gas-phase reaction Ga(OMe)3 + HF → GaF(OMe)2 + MeOH by r2SCAN-D4//PBE0-D3(BJ) (remark: not checked against measurements) => heat of reaction at 298 K (ΔH, negative if exothermic) -30.2 kJ/mol
reaction of Rh(CH2CHCH2)(CO)2 with HCOOH to form Rh(HCOO)(CO)2 and CH3CHCH2 in the gas phase by ωB97M-V//ωB97X-D3(BJ) (remark: this method missed its lab check on transition metals' reaction enthalpies) => heat of reaction ΔH at 298 K -4.8 kJ/mol, reaction free energy ΔG at 100 °C and 1 bar -6.4 kJ/mol, reaction free energy ΔG at 200 °C and 1 bar -7.0 kJ/mol, reaction free energy ΔG at 300 °C and 1 bar -7.5 kJ/mol, reaction free energy ΔG at 400 °C and 1 bar -8.1 kJ/mol
gas-phase reaction ScCp3 + HF → ScCp2F + CpH by r2SCAN-D4//PBE0-D3(BJ) (remark: not checked against measurements) => heat of reaction at 298 K (ΔH, negative if exothermic) -103.9 kJ/mol
the gas-phase reaction SiH3Me → SiH2 + CH4 by CCSD(T)//PBE0-D3(BJ) => heat of reaction at 298 K (ΔH, negative if exothermic) 218.9 kJ/mol
gas-phase reaction SiBr2I2 → SiBr2 + I2 by RPBE//PBE0-D3(BJ) (remark: not checked against measurements) => ΔH_rxn at 298 K 223.7 kJ/mol
the gas-phase silylation Ru(C2H5)Cp(CO)2 + SiHCl3 → Ru(SiCl3)Cp(CO)2 + C2H6 by ωB97M-V//ωB97X-D3(BJ) (remark: not checked against measurements) => heat of reaction ΔH at 298 K -166.4 kJ/mol, reaction free energy ΔG at 100 °C and 1 bar -155.8 kJ/mol, reaction free energy ΔG at 200 °C and 1 bar -152.3 kJ/mol, reaction free energy ΔG at 300 °C and 1 bar -148.6 kJ/mol, reaction free energy ΔG at 400 °C and 1 bar -144.8 kJ/mol
the gas-phase reaction InMe2(dmp) + HF → InMeF(dmp) + CH4, dmp: 3-dimethylaminopropyl by PBE0-D3(BJ) (remark: not checked against measurements) => heat of reaction at 298 K (ΔH, negative if exothermic) -123.8 kJ/mol, ΔS of reaction at T = 298 K and p = 1 bar -4 J/(mol K)
gas-phase reaction GaMe2(NiPr2) → GaHMe2 + iPrN=CMe2 by ωB97M-V//PBE0-D3(BJ) (remark: not checked against measurements) => heat of reaction at 298 K (ΔH, negative if exothermic) 112.2 kJ/mol, Gibbs energy change on reaction at 298 K and 1 bar 55 kJ/mol, Gibbs energy change on reaction at 500 K and 1 bar 15 kJ/mol, Gibbs energy change on reaction at 700 K and 1 bar -23 kJ/mol
the gas-phase reaction PH2(hmds) → PH + SiMe3(NHSiMe3), hmds: bis(trimethylsilyl)amido by r2SCAN-D4//PBE0-D3(BJ) (remark: not checked against measurements) => heat of reaction at 298 K (ΔH, negative if exothermic) 188.4 kJ/mol
gas-phase reaction Ge(tBu)Cl3 → GeHCl3 + Me2C=CH2 by ωB97M-V//PBE0-D3(BJ) (remark: not checked against measurements) => heat of reaction at 298 K (ΔH, negative if exothermic) 130.4 kJ/mol, Gibbs energy change on reaction at 298 K and 1 bar 77 kJ/mol, Gibbs energy change on reaction at 500 K and 1 bar 39 kJ/mol, Gibbs energy change on reaction at 700 K and 1 bar 2 kJ/mol
the gas-phase reaction Al(CH3CH2CH2CH2)(CH3)2 → Al(C2H4)(CH3)2 + C2H5 by CCSD(T)//PBE0-D3(BJ) (remark: not checked against measurements) => ΔH_rxn at 298 K 315.5 kJ/mol
the gas-phase protolysis SiH2I2 + HCOOH → SiH2IOCHO + HI by r2SCAN-D4//ωB97X-D3(BJ) => heat of reaction ΔH at 298 K -5.7 kJ/mol